According to r²SCAN + SOC, Ag9GaS6 in P1, No. 1 (remark: The undoped crystal's own electrons and holes change the coefficient by 10 μV/K or more up to 10¹⁹ per cm³ at 600 K and up to 10²⁰ at 900 K, and the second set's often at heavier doping and lower temperature too. Those values, of which some even have their sign reversed, hang on the gap, and on giving electrons and holes the same relaxation time. r2SCAN usually makes a gap too narrow. HSE06 gives these bands a gap of 0.89 eV) has an intrinsic charge-carrier density (ni, 300 K) of 7.6e+15 cm^-3, an intrinsic charge-carrier density (ni, 600 K) of 8.7e+17 cm^-3 and an intrinsic charge-carrier density (ni, 900 K) of 5.8e+18 cm^-3.
At the HSE06 + SOC level, Ru3Sb2Zr2 in R3m, No. 160 shows an intrinsic charge-carrier density (ni, 900 K) of 3.9e+17 cm^-3.
At the HSE06 + SOC level, Ru4Al3B2 in P4/mmm shows an intrinsic charge-carrier density (ni, 300 K) of 3.6e+21 cm^-3, an intrinsic charge-carrier density (ni, 600 K) of 3.7e+21 cm^-3 and an intrinsic charge-carrier density (ni, 900 K) of 3.8e+21 cm^-3.
At the HSE06 + SOC level, CsCuSe3Zr in Cmcm, No. 63 shows an intrinsic charge-carrier density (ni, 600 K) of 9.7e+15 cm^-3 and an intrinsic charge-carrier density (ni, 900 K) of 3.9e+17 cm^-3.
At the HSE06 + SOC level, GeIn2S in I-42d, No. 122 shows an intrinsic charge-carrier density (ni, 600 K) of 2.2e+16 cm^-3 and an intrinsic charge-carrier density (ni, 900 K) of 4.4e+17 cm^-3.
According to r²SCAN + SOC, Fe2P-type GePd2 (remark: The undoped crystal's own electrons and holes change the coefficient by 10 μV/K or more up to 10²¹ per cm³ at 300 K, up to 10²¹ at 600 K and up to 10²¹ at 900 K, and the second set's often at heavier doping and lower temperature too. Those values hang on the overlap, and on giving electrons and holes the same relaxation time. HSE06 gives these bands no gap) has an intrinsic charge-carrier density (ni, 300 K) of 2.7e+21 cm^-3, an intrinsic charge-carrier density (ni, 600 K) of 2.7e+21 cm^-3 and an intrinsic charge-carrier density (ni, 900 K) of 2.8e+21 cm^-3.
At the r²SCAN + SOC level, TeSe2 in R-3m (remark: The undoped crystal's own electrons and holes change the coefficient by 10 μV/K or more up to 10¹⁹ per cm³ at 300 K, up to 10²⁰ at 600 K and up to 10²⁰ at 900 K, and the second set's often at heavier doping and lower temperature too. Those values, of which some even have their sign reversed, hang on the gap, and on giving electrons and holes the same relaxation time. r2SCAN usually makes a gap too narrow. HSE06 gives these bands a gap of 0.25 eV) shows an intrinsic charge-carrier density (ni, 300 K) of 5.4e+17 cm^-3, an intrinsic charge-carrier density (ni, 600 K) of 6.3e+18 cm^-3 and an intrinsic charge-carrier density (ni, 900 K) of 2.3e+19 cm^-3.
At the r²SCAN + SOC level, C6H3CsN2O6 in P-1, No. 2 (remark: The holes are so heavy that they may hop rather than move in bands, which the calculation assumes) shows an intrinsic charge-carrier density (ni, 900 K) of 3.9e+16 cm^-3.
According to r²SCAN + SOC, BeGeSb2 in I-42d, No. 122 (remark: The undoped crystal's own electrons and holes change the coefficient by 10 μV/K or more up to 10¹⁹ per cm³ at 300 K, up to 10¹⁹ at 600 K and up to 10²⁰ at 900 K, and the second set's often at heavier doping and lower temperature too. Those values hang on the gap, and on giving electrons and holes the same relaxation time. r2SCAN usually makes a gap too narrow. HSE06 gives these bands a gap of 0.36 eV) has an intrinsic charge-carrier density (ni, 300 K) of 3.4e+18 cm^-3, an intrinsic charge-carrier density (ni, 600 K) of 1.4e+19 cm^-3 and an intrinsic charge-carrier density (ni, 900 K) of 3.1e+19 cm^-3.
According to r²SCAN + SOC, Ag3Te3Y in R-3, No. 148 has an intrinsic charge-carrier density (ni, 600 K) of 5.3e+14 cm^-3 and an intrinsic charge-carrier density (ni, 900 K) of 6.7e+16 cm^-3.
At the HSE06 + SOC level, AuGaHf in P-6m2, No. 187 shows an intrinsic charge-carrier density (ni, 300 K) of 9.1e+20 cm^-3, an intrinsic charge-carrier density (ni, 600 K) of 9.4e+20 cm^-3 and an intrinsic charge-carrier density (ni, 900 K) of 1e+21 cm^-3.
At the HSE06 + SOC level, Th3P4-type Sb4Th3 shows an intrinsic charge-carrier density (ni, 300 K) of 3.7e+18 cm^-3, an intrinsic charge-carrier density (ni, 600 K) of 2.1e+19 cm^-3 and an intrinsic charge-carrier density (ni, 900 K) of 5.5e+19 cm^-3.